Task: estimate the DFT-PBEsol result for IrSn in Cmcm, No. 63.
Answer: ΔH_f -0.2 eV atom⁻¹

Task: estimate the DFT (LDA) result for Y3InS6 in Cmc21 (remark: doubtful).
Answer: hole conductivity effective mass (directional harmonic mean) 0.633 mₑ

Task: estimate the PET-OMat-S (machine-learned potential) result for InMg4Ni3 in P4/mmm, No. 123.
Answer: elastic stiffness constant C44 58.13 GPa, ν_H 0.318, longitudinal wave velocity of the polycrystalline aggregate 4.757 km/s, polycrystalline transverse sound velocity 2.458 km/s and elastic Debye temperature θ_D 325.4 K

Q: What does HSE12 give for AlCu5Mn in P4/mmm, No. 123 (in the MnAu5Al lattice)?
A: The net magnetic moment μ is 0.0 μ_B/atom.